First-principles data

With r2SCAN+rVV10, we obtain for Al3As2Sb (P3m1) (+1% biaxial strain in the (10-10) plane) a computed bandgap of 0.86 eV.